Computed values

When amorphous HfO2 with one added Rh atom (charge +2 e, most stable site in each amorphous cell, cell-averaged) is calculated with r²SCAN (remark: this method missed its lab check; a learned potential made the glass), the first-neighbour distance of the Rh atom is 2.00 Å.
When the reaction SiCl2(g) → SiCl2* (addition to dangling bonds; the Si atom bridges the two sites) at the two atoms of one dimer (bare Si and bare Si) on chlorine-passivated (2×1) reconstruction of the silicon (001) surface, outside the reaction site (2.36 nm² supercell) is calculated with HSE06-D3(BJ)//r²SCAN+rVV10 with a ωB97M-V cluster correction (remark: not checked against measurements; one of the step's bonds has already formed), the adsorption energy prior to reaction, negative for binding is -1.53 eV.
We ran r²SCAN+rVV10 on Mg/Zr co-doped zinc-blende GaN (8.33% Mg and 8.33% Zr, as fractions of cation sites) (fully relaxed, single Ga40Mg4Zr4N48 SQS) and found that its crystal volume per cation-sublattice site is 23.51 Å3.
We ran PBE0-D3(BJ)/SMD//B3LYP-D4 on the aqueous reaction HF + Zr(OH)3(OZrF3) → ZrF4 + Zr(OH)4 (undissociated molecules at 1 mol/L in pure water, no explicit solvent) (remark: checked against only a few measurements; the continuum hydrates HF too weakly) and found that its reaction free energy at 25 °C is -28.5 kJ mol⁻¹.
We ran r²SCAN with a full core hole on an O atom (neighbours Ga at 1.89 Å (which has 4 O), Zn at 2.10 Å (4 O), In at 2.24 Å (6 O), In at 2.27 Å (6 O)) in amorphous InGaZnO_x (In/Ga/Zn molar ratio 5/1/3) (quenched sample no. 3, free of defects, convolved with a 1 eV broadening function, energies calibrated on the observed peak of ZnO) (remark: such values missed their lab check; a learned potential made the glass) and found that its O K-edge absorption onset at a cross section of 0.25 Mb is 532.02 eV, its O K-edge XAS centroid (528–548 eV) is 538.21 eV, its photon energy of the 1st of 2 absorption maxima at the oxygen K edge is 534.7 eV and its hν at the 2nd of 2 O K-edge absorption maxima is 538.4 eV.
When the dissociation of an isolated AlF3(C2H4) molecule into AlF2(C2H4) and F⁻ upon capture of a free electron is calculated with ωB97M-V//ωB97X-D3(BJ) (remark: not checked against measurements), the thermochemical threshold at 0 K is 2.91 eV.
We ran ωB97M-V//ωB97X-D3(BJ) on BOBr⁺ → BBr⁺ + O (gas phase) (remark: not checked against measurements) and found that its dissociation energy (T = 0 K) is 5.97 eV.
We ran transition-state theory on PBE0-D3(BJ) on the gas-phase reaction Li(Me-amd) + H2O → Li(OH) + HMe-amd (Me-amd: N,N'-dimethylacetamidinato) (remark: not checked against measurements; the saddle lies below the separated products; the reactants first form a complex; the barrier from the reactants' complex may be much higher) and found that its log10 of the pseudo-first-order rate constant in s⁻¹ at 100 Pa of co-reactant and 200 °C is 3.0, its log10 of the pseudo-first-order rate constant in s⁻¹ at 100 Pa of co-reactant and 300 °C is 3.7 and its log10 of the pseudo-first-order rate constant in s⁻¹ at 100 Pa of co-reactant and 400 °C is 4.3.